Simulation summary

PBEsol on r2SCAN geometries gives amorphous TaN with one Ta atom replaced by Re (averaged over sites) (remark: not checked against measurements; a learned potential made the glass; some hops differ from the host atom's; sites were chosen for an easy hop of the host's atom) an energy gained on bringing a Ta vacancy from far away to a neighbouring site of -0.23 eV.

transition-state theory on HSE06-D3(BJ)//r2SCAN+rVV10 predicts that the reaction Ge2H6 → GeH3* + GeH3* on clean silicon (100) surface with p(2×2) ordering of buckled dimers (1.18 nm² supercell, gas pressure 10 Pa) (remark: r2SCAN+rVV10 missed its lab check on sticking probabilities; a lower path may exist; other bonds change too; with estimated vibrations) has a log10 of net reaction events per site per second at 150 °C, disregarding competing reactions of 2.0, a log10 of net reaction events per site per second at 250 °C, disregarding competing reactions of 2.0, a log10 of net reaction events per site per second at 350 °C, disregarding competing reactions of 2.0 and a log10 of net reaction events per site per second at 450 °C, disregarding competing reactions of 2.0.

PBE0-D3(BJ)//ωB97X-D3(BJ) gives gaseous Rh(O2CH)⁻ (quartet, anion of: (formato)rhodium) (remark: the doublet is spin-contaminated, so the true gap may differ much; a ground state's spin is unsure) an electronic spin-state splitting E_doublet − E_quartet of 0.10 eV.

transition-state theory on optB88-vdW//r2SCAN+rVV10 predicts that the reaction Mo(CO)6 → Mo(CO)5* + CO at a full inhibitor layer of benzotriazole (bound by benzotriazole + OH* → C6H4N3* + H2O; 2.1 per nm²), less one molecule per cell, on amorphous SiO2 surface bearing 4.1 OH groups per nm² (1.45 nm² supercell, gas pressure 10 Pa) (remark: not checked against measurements; one patch of a glass that a learned potential made; the reference layer relaxed to a lower form; the slab has a lower form; with estimated vibrations) has an activation energy of the reaction from the adsorbed state, from the local Arrhenius slope at 250 °C of 1.28 eV, a log10 k_fwd (k_fwd in s⁻¹, adsorbed reactant) at 250 °C of 0.6, a log10 of the rate constant of the reverse reaction in s⁻¹ at 250 °C of 6.2, an Arrhenius activation energy for desorption of the gaseous product at 250 °C of 0.28 eV, a log10 of the rate coefficient for desorption of the gaseous product in s⁻¹ at 250 °C of 10.8 and a log10 of the reactive uptake coefficient at 250 °C of -9.5.